## model SiOCH: methylated a-SiO2, 2.8 Si-CH3 nm⁻², 1.4 OH nm⁻², bis(ethylcyclopentadienyl)ruthenium adsorbed on a full inhibitor layer of butyl(dimethylamino)dimethylsilane (bound by SiMe2(nBu)(NMe2) + H* → SiC6H15* + C2H7N; 0.7 per nm²), 1.45 nm² supercell
rev-vdW-DF2//r2SCAN+rVV10 results
remark: not checked against measurements; one patch of a glass that a learned potential made; the slab may have a lower form
molecular adsorption energy (negative if bound): -0.64 eV

## bare Mo(110), bis(2,4-dimethylpentadienyl)ruthenium adsorbed, 1.12 nm² cell
rev-vdW-DF2//r2SCAN+rVV10 results
remark: this method missed its lab check on desorption; the adsorbed molecule has a nearly broken bond
molecular adsorption energy (negative if bound): -4.20 eV

## bare (0001) face of ruthenium, (cyclopentadienyl)trimethoxohafnium adsorbed on a full inhibitor layer of (dimethylamino)trimethylsilane (bound by SiMe3(NMe2) → SiC5H14N* + ½ H2; 1.9 per nm²), less one molecule per cell,, 1.57 nm² supercell
rev-vdW-DF2//r2SCAN+rVV10 results
remark: not checked against measurements
molecular adsorption energy (negative if bound): -1.84 eV

## β-Si3N4(0001) surface terminated with 6.0 OH nm⁻² and 6.0 NH nm⁻², Mo(CO)6 adsorbed, 1.50 nm² supercell
rev-vdW-DF2//r2SCAN+rVV10 results
remark: not checked against measurements; the slab has a lower form
molecular adsorption energy (negative if bound): -0.49 eV

## bare (110) face of tungsten, tetrakis(ethylmethylamido)hafnium adsorbed on a full inhibitor layer of butylphosphonic acid (bound by BuPO3H2 → PC4H10O3* + ½ H2; 5.4 per nm²), 1.48 nm² supercell
r2SCAN+rVV10 results
remark: not checked against measurements
molecular adsorption energy (negative if bound): -0.72 eV

## amorphous Ta2O5 with 4.7 OH/nm², bis(ethylcyclopentadienyl)ruthenium adsorbed on a full inhibitor layer of butanethiol (bound by BuSH + OH* → C4H9S* + H2O; 3.1 per nm²), less one molecule per cell,, 1.27 nm² supercell
r2SCAN+rVV10 results
remark: not checked against measurements; one patch of a glass that a learned potential made; the slab has a lower form
molecular adsorption energy (negative if bound): -1.37 eV

## TiN (100), bare, benzotriazole adsorbed, 1.16 nm² supercell
r2SCAN+rVV10 results
remark: not checked against measurements
molecular adsorption energy (negative if bound): -1.65 eV

## hydrogen-terminated silicon (110) surface with one H atom on each topmost Si, (dimethylamino)trimethylsilane adsorbed, 1.25 nm² supercell
r2SCAN+rVV10 results
remark: not checked against measurements
molecular adsorption energy (negative if bound): -0.42 eV

## amorphous Al2O3 with 7.2 OH/nm², tetrakis(dimethylamido)molybdenum adsorbed on a full inhibitor layer of (dimethylamino)trimethylsilane (bound by SiMe3(NMe2) + H* → SiC3H9* + C2H7N; 2.7 per nm²), 1.11 nm² supercell
HSE06-D3(BJ)//r2SCAN+rVV10 results
remark: not checked against measurements; one patch of a glass that a learned potential made; the slab has a lower form
molecular adsorption energy (negative if bound): -0.75 eV

## amorphous HfO2 with 6.7 OH/nm², (cyclopentadienyl)tris(dimethylamido)zirconium adsorbed, 1.19 nm² supercell
ωB97M-V//r2SCAN+rVV10 results
remark: not checked against measurements; includes a rearrangement of the surface; one patch of a glass that a learned potential made
molecular adsorption energy (negative if bound): -1.88 eV

## bare Cu(111), tetrakis(dimethylamido)hafnium adsorbed on a full inhibitor layer of butyl(dimethylamino)dimethylsilane (bound by SiMe2(nBu)(NMe2) → SiC8H20N* + ½ H2; 1.3 per nm²), 1.48 nm² cell
rev-vdW-DF2//r2SCAN+rVV10 results
remark: not checked against measurements
molecular adsorption energy (negative if bound): -0.74 eV

## hydroxylated monoclinic ZrO2(-111), with 4.5 bridging OH per nm², bis(ethylcyclopentadienyl)ruthenium adsorbed on a full inhibitor layer of butanal (bound by butanal + H* → C4H9O*; 3.0 per nm²), less one molecule per cell,, 1.33 nm² cell
optB88-vdW//r2SCAN+rVV10 results
remark: not checked against measurements
molecular adsorption energy (negative if bound): -1.35 eV